{"formula": "Bi2In2Sb2Se9", "sg": "No. 12", "xc": "HSE06+D3", "calculated band gap [eV]": 0.79}